First-principles data

Crystal  Space group  Method  Absorption cross section per particle volume (C$_{abs}$/V) for a small sphere immersed in water, 400 to 700 nm [μm²/μm³]  Absorption cross section per particle volume (C$_{abs}$/V) for a small sphere immersed in water, 700 to 1350 nm [μm²/μm³]
Sc5Sb4Te  I4/m  r2SCAN+rVV10  12  5.6
rhombohedral NiCo$_{3}$Te$_{8}$  R$\bar{3}$m  r2SCAN+rVV10  18  7.0
tetragonal CsCu$_{2}$Se$_{2}$  I4/mmm  r²SCAN  5.9  14
tetragonal IrZnIn$_{4}$  I4/mcm  r²SCAN  12  6.4
Ta2PdSe2S4  C2/m  r2SCAN+rVV10  7.7  3.8
trigonal CoNiCu  P3m1  r²SCAN  15  3.3
tetragonal Ta$_{4}$NbW$_{5}$  P4/mmm  r²SCAN  14  4.5
tetragonal La$_{2}$RuRh$_{3}$P$_{4}$  P$\bar{4}$m2  r²SCAN  15  6.2